Computed values

MgPd2Zr (space group Fm-3m)
functional: DFT (LDA)
formation energy from the elements: -0.71 eV atom⁻¹

Cu8In2SnPbSb4 (space group Cmmm), on the lattice of Au8In2SnPbSb4
functional: DFT-PBEsol
density of states within about 0.4 eV of the Fermi energy: 0.529 states/eV per atom

Ca2ZnNSb (space group P21/m), -0.5% biaxial strain in the (100) plane
functional: DFT-PBEsol
V/N: 21.2 Å3/atom

Al2Ga3Zr3 (space group Pmmm)
functional: DFT-HSE06
bulk modulus B0: 106 GPa

Cl6Cu2Mg (space group C2/m)
functional: rVV10
max. atomic spin moment ms: 0.525 μ_B

NaIn4I5 (space group R-3m), +3.6% biaxial strain in the (0001) plane
functional: PBE0
computed smallest valence-to-conduction band gap at the same k-point: 2.767 eV

VS2 (space group R3m), on the lattice of TaS2
functional: vdW-DF-cx
density of states within about 0.2 eV of the Fermi energy: 0.586 states/eV per atom
spin polarisation of the electronic states near the Fermi level: -22.13 %
max. atomic spin moment ms: 0.903 μ_B

O6Pb2SnTi (space group Fm-3m)
functional: DFT-PBEsol
harmonic mean of the directional hole effective masses: 0.525 m₀
Hill-averaged shear modulus GH: 46.56 GPa
Hill-averaged Young's modulus: 128.4 GPa
C11: 296.8 GPa
C12: 116.3 GPa

C18H8N4O2 (space group P2_1/c)
functional: HSE06+D3(BJ)
remark: doubtful: the cell isn't fully relaxed
lowest zone-centre optic mode frequency (negative when imaginary): 24.92 cm^-1

Li2GeSe3 (space group Imm2)
functional: AM05
computed band gap: 0.58 eV

CdSSbSc (space group R3m)
functional: DFT-HSE06
computed band gap: 1.08 eV

Co5Ga2Mn (space group I4/mmm)
functional: DFT (LDA)
remark: doubtful: it includes the strain energy of another functional's geometry
formation energy from the elements: -0.09 eV atom⁻¹